Computed values

Calculations on Ba$_{2}$SrTi$_{3}$O$_{9}$ [Pm] with PBEsol yield a lattice parameter a of 5.626 angstrom, a b lattice parameter of 3.928 angstrom and a c of 8.861 angstrom. With PBEsol, we obtain for a (100) film of SrSnP (about 9 Å thick (on the ordered crystal's own axes), with Cd for the outermost Sn) an electronic density of states near the Fermi level (within about 0.2 eV) of 0.441 states/eV per atom.